Simulation summary

r²SCAN run on Sb2STe2, sheet (remark: doubtful) finished: ionization potential (IP) = 5.58 eV
HSE run on Cs2Sb (Pnma), (100) surface, 16.0 Å film finished: ionization potential (IP) = 1.41 eV
mTASK run on tetragonal OPoSr₂(100) surface (P4/nmm, No. 129), film 9.6 angstroms in thickness finished: ionization potential (IP) = 3.36 eV
HSE06+D3 run on hexagonal BrHIY (P6₃mc, No. 186), 2D sheet, 2-layer-thick film (remark: doubtful) finished: ionization potential (IP) = 6.50 eV
r²SCAN run on AsISr₂, (11-20) slab, ca. 9 Å thick, in the ordered crystal's own setting, outermost As sites occupied by P finished: ionization potential (IP) = 3.48 eV
r²SCAN run on triclinic C₃NH₅Br (P-1, No. 2), 2D sheet, 2-layer-thick film finished: ionization potential (IP) = 7.04 eV
r²SCAN run on F₂ORe, Mn_Re in a sheet, 1 out of 8 (remark: doubtful) finished: ionization potential (IP) = 7.20 eV
HSE06@PBE run on Cd5S3Se2 (Cm), (010) surface, 6.3 Å film finished: ionization potential (IP) = 6.38 eV
HSEsol run on L-FMg₂N(110) surface, film 8.9 angstroms in thickness finished: ionization potential (IP) = 4.66 eV
SOGGA run on hexagonal cesium scandium sulfide CsScS₂(11-20) surface (P6₃/mmc, No. 194), film 3.8 angstroms in thickness finished: ionization potential (IP) = 4.85 eV
rev-vdW-DF2 run on orthorhombic lutetium zirconium oxide Lu₂ZrO₅(010) surface (Cmcm, No. 63), film 10.9 angstroms in thickness finished: ionization potential (IP) = 6.49 eV
r2SCAN+D3(BJ)+SOC run on NaSnBr3, sheet finished: ionization potential (IP) = 6.46 eV
HSE run on KCrO2 (P63/mmc), (11-20) surface, 7.6 Å film (remark: not the ground state) finished: ionization potential (IP) = 2.75 eV
r2SCAN+D4 run on Ga2Se5 (C2/m), sheet, 2 layers finished: ionization potential (IP) = 5.54 eV
r²SCAN run on Na2ThF6 (P321), (10-10) surface, 15.6 Å film finished: ionization potential (IP) = 8.29 eV
r²SCAN run on tetragonal magnesium copper phosphide MgCuP(001) surface (P4/nmm, No. 129), film 12.2 angstroms in thickness finished: ionization potential (IP) = 2.99 eV